- HfZrS4 (space group P-3m1), -2.4% uniaxial strain along [1-100]: PET-OMat-S+D3(BJ) (machine-learned potential) strain energy per atom 4.859 meV per atom, uniaxial stress (tension positive) -3.097 GPa
- S2 Se2 Sn1 Zr1 (space group C2, #5), -3% uniaxial strain along [010]: DFT (PBEsol) (remark: doubtful: it relaxed to a cell whose proportions differ from the given one's by over 8%) strain energy per atom 0.560 meV per atom, uniaxial stress (tension positive) -0.193 GPa
- alpha-Ge3N4, +2% biaxial strain in the (0001) plane, other dimensions held: PET-OMat-S (machine-learned potential) strain energy per atom 12.07 meV per atom, mean biaxial stress (tension positive) 7.369 GPa
- F4 Sn1 (space group I4/mmm, #139), -0.8% biaxial strain in the (001) plane: PET-OMAD-S+D3(BJ) (machine-learned potential) strain energy per atom 1.524 meV per atom, mean biaxial stress (tension positive) -2.380 GPa
- Al1 As3 Ga2 (space group Imm2, #44), +2% biaxial strain in the (001) plane, other dimensions held: SevenNet-l3i5 (machine-learned potential) strain energy per atom 7.874 meV per atom, mean biaxial stress (tension positive) 2.555 GPa
- ordered PbS0.25Se0.75 (space group P4/mmm, #123), -4.5% uniaxial strain along [001], other dimensions held: r2SCAN meta-GGA (remark: doubtful) strain energy per atom 29.46 meV per atom
- Cd1 Pb1 S4 Sn2 (space group C2/m, #12), -2.25% biaxial strain in the (100) plane: DFT-LDA strain energy per atom 6.391 meV per atom, mean biaxial stress (tension positive) -2.026 GPa
- Cs4InNbBr12 (space group R-3m), +1.6% uniaxial strain along [11-20]: PET-MAD-S 1.6 (machine-learned potential) strain energy per atom 0.215 meV per atom, uniaxial stress (tension positive) 0.140 GPa